Within HSE06, F at an interstitial site in cubic BN (charge state -1) is found to have an on-site force constant of F (in any direction) of 31.0 eV/Å².
Within r2SCAN, O-site F in rock-salt MgO (charge state +1) is found to have an on-site force constant of F (in any direction) of 6.1 eV/Å².
As-site F in c-BAs (defect charge +1, 1 unpaired spin, with off-site relaxation of F) was studied in HSE06 (remark: from a small supercell, whose images affect the defect strongly), where its on-site force constant of F (softest direction) equals 2.9 eV/Å², its on-site force constant of F (intermediate direction) equals 3.0 eV/Å² and its on-site force constant of F (stiffest direction) equals 23.9 eV/Å².
F on P's site in zinc-blende InP (F-43m) (charge +2, F relaxed off the site) was studied in r2SCAN (remark: rough, as a distortion around the defect is nearly unstable), where its on-site force constant of F (softest direction) equals 1.2 eV/Å², its on-site force constant of F (intermediate direction) equals 2.4 eV/Å² and its on-site force constant of F (stiffest direction) equals 5.6 eV/Å².
Within r2SCAN, a substitutional F atom in diamond (C) (q = +2, 1 unpaired spin) is found to have an on-site force constant of F (softest direction) of 8.5 eV/Å², an on-site force constant of F (intermediate direction) of 9.0 eV/Å² and an on-site force constant of F (stiffest direction) of 11.4 eV/Å².
As-site F in zinc-blende InAs (F-43m) (charge-neutral defect, F relaxed from the lattice site to an interstitial-like position next to a vacancy) was studied in HSE06 (remark: rough, as a distortion around the defect is nearly unstable), where its on-site force constant of F (softest direction) equals 1.0 eV/Å², its on-site force constant of F (intermediate direction) equals 1.9 eV/Å² and its on-site force constant of F (stiffest direction) equals 7.2 eV/Å².
Within r2SCAN, C-site F in 4H-SiC (4H polytype, +3 charge state at the carbon h site) (remark: rough, as a distortion around the defect is nearly unstable) is found to have an on-site force constant of F (softest direction) of 3.1 eV/Å², an on-site force constant of F (intermediate direction) of 3.4 eV/Å² and an on-site force constant of F (stiffest direction) of 4.5 eV/Å².